Simulation summary

Ca2AgAuAs2 (calcium silver gold arsenide), film, in (11-20) orientation,, ~9 Å thick, outermost Ag replaced by Hg; r2SCAN; work function: 4.39 eV
Y8AuGe5 (yttrium gold germanide) in I-4; r2SCAN+SOC; D(E) averaged from about 0.4 eV below to about 0.4 eV above EF: 0.456 states/eV per atom
Rb2Sb2Al2O7 (10-11) in P-3m1, t_film = 12.7 Å; HSE06; theoretical minimum vertical band gap: 3.252 eV
intermetallic NbMo2Al8, film, in (100) orientation,, thickness: approx. 14 Å, indexing: ordered cell, substitution: Co for outermost Al; HSE06; theoretical band gap: 0.00 eV
Ti2TaAlC2 (titanium tantalum aluminum carbide) in P-3m1, N replacing C (N(C)) (next to 3 Ta and 3 Ti), on 1 of 16 sublattice sites; r2SCAN; cell parameter a: 3.068 Å; c: 18.77 Å; average distance from the impurity site to the 6 nearest atoms: 2.167 Å; volumetric strain based on volume per atom: -0.399 %
TiGa2F8 in C2/m, Ge substituting for Ga, 1 in 6; r2SCAN-L (remark: doubtful: it includes the strain energy of another functional's geometry); substitutional energy: 1.61 eV
intermetallic Nb2CoAl3 (10-10) in P6_3/mmc, t_film = 4.4 Å; PBEsol; work function: 4.01 eV
ordered WS1.5Te0.5 in Cm, 2D slab, 1L; HSE06+D3(BJ) (remark: doubtful: it includes the strain energy of another functional's geometry); ΔEf: -0.60 eV atom⁻¹
TiNb2AlC3 (titanium niobium aluminum carbide) in R3m, vanadium replacing Nb (6-fold site), on 1 of 8 sublattice sites; r2SCAN; cell parameter a: 3.115 Å; c: 29.31 Å; average distance from the impurity site to the 6 nearest atoms: 2.177 Å; volumetric strain based on volume per atom: -1.401 %
intermetallic Sr2Au4Ga3Al in C222, Ag replacing Au (Ag(Au)) (site 3 of 3), on 1 of 12 sublattice sites; HSE06; substitutional energy: 0.96 eV
intermetallic Mg5In (10-10) in R32, t_film = 7.9 Å; HSE06; work function: 3.59 eV
Zr2VS4Te2 in Cm, 2D slab, thickness of 2 layers; r2SCAN+D3(BJ); theoretical band gap: 0.00 eV
Heusler MnCo2Si, Au replacing Si (Au(Si)), on 1 of 8 sublattice sites; PBEsol; substitutional energy: 2.50 eV
Pb3O4 (lead oxide) in P4_2/mbc, Al replacing Pb (Al(Pb)) (3-fold site), on 1 of 12 sublattice sites; TM (remark: doubtful: it includes the strain energy of another functional's geometry); substitutional energy: -3.04 eV
PtAgBi2 in P-3m1, (10-10) surface, 11.5 Å film; r2SCAN; work function: 4.14 eV
intermetallic Ti5CuAl4 in P4/mmm, neutral Cu antisite on the Ti site (Cu(Ti)) (site 2 of 3), relative to the pure elements, supercell of 40 atoms; PBEsol; defect formation energy: 0.71 eV